DFT results

ruthenium metal (No. 225), pure shear stress on the (001) plane in the [110] direction | DFT (r2SCAN) | interatomic distance of the Ru-Ru neighbours stretched most by the load at 0% strain in shear: 2.676 Å | interatomic distance of the Ru-Ru neighbours stretched most by the load at 1.4% strain in shear: 2.690 Å | interatomic distance of the Ru-Ru neighbours stretched most by the load at 3.5% strain in shear: 2.712 Å